DFT results

Q: What does r²SCAN+rVV10//rev-vdW-DF2 give for SiH3CH3 adsorbed on the (111) facet of NiSi2 with Si as the terminating layer (remark: the same calculation in rev-vdW-DF2 missed its lab check)?
A: The adsorption energy E_ads (negative = bound) is -0.28 eV and the E_form (ref. CH4(g), SiH4(g), H2(g)) is -0.02 eV.

Q: What does RPA@PBEsol//r²SCAN+rVV10 give for atomic N adsorbed on clean Cu(100) (adsorbate surface density 0.99 × 10¹⁸ m⁻²)?
A: The adsorption energy (negative if bound) is -4.22 eV.

Task: estimate the rev-vdW-DF2//r²SCAN+rVV10 result for SiH3Cl on clean α-Al2O3(0001) (intact molecule, surface coverage 0.73 nm^-2) (remark: not checked against measurements; partly dissociated, with a bond stretched by over 18%; at best metastable, as a reacted form is lower in r2SCAN+rVV10; a bond of the surface opens).
Answer: adsorption energy (negative if bound) -1.49 eV

Q: What does rev-vdW-DF2 give for CO adsorbed on Ru(0001) with an I precoverage of 4.9 nm⁻² (surface cell area 1.02 nm²) (remark: this method missed its lab check on clean surfaces)?
A: The adsorption energy E_ads (negative = bound) is -2.02 eV and the change in E_ads with respect to the pristine surface (positive = less strongly bound) is 0.00 eV.